DFT results

LuRhSn [P31m], neutral Lu vacancy, 27-atom cell, from the pure elements by optB88-vdW (remark: doubtful: it includes the strain energy of another functional's geometry) -> defect formation energy 3.2 eV
V2MnBr6 [C2/m] by SOGGA (remark: not the ground state; doubtful: the gap is so narrow that the bands may be inverted) -> hole effective mass m_h* harmonically averaged over directions 4.866 m_e
VCr7 [I4/mmm], (100) surface plane, 10.0 Å film by HSE (remark: doubtful: it includes the strain energy of another functional's geometry) -> surface energy 3.8 J/m2
δ-Pd2Al3, point defect Lu_Pd, 1 in 12 by r²SCAN -> average DOS within approximately ±0.4 eV of the Fermi level 0.225 states/eV per atom
Au3Cu [Pmmn], (001) surface plane, 9.8 Å film by r²SCAN -> calculated band-gap energy 0.0 eV [measured: bulk Au3Cu (ordered L1_2, Pm-3m): band gap 0 eV (metallic, no gap)]
Sr2HgGe [Fm-3m], (110) surface plane, 13.6 Å film by GGA-PBEsol (remark: doubtful) -> WF 3.0 eV
Ir4Co [I4/m], (110) surface plane, 12.6 Å film by DFT-LDA -> average DOS within approximately ±0.2 eV of the Fermi level 1.340 states/eV per atom, spin polarization near the Fermi level -8.61 %, largest local spin magnetic moment μ_spin 0.877 Bohr magnetons
Pb2CdTe3 [Immm], (001) surface plane, 13.2 Å film by GGA-PBEsol -> ionisation energy 4.4 eV